DFT results

At the HSE06 on r2SCAN geometries level, an In atom (bonded to 5 O at 2.09 to 2.17 Å) in amorphous InGaZnO4 of low density (5.24 g/cm³) (defect-free, quenched sample 3) (remark: such values missed their lab check, which had only other elements; a learned potential made the glass) shows a ¹¹⁵In quadrupole coupling C_Q (eQV_zz/h) of 261 MHz.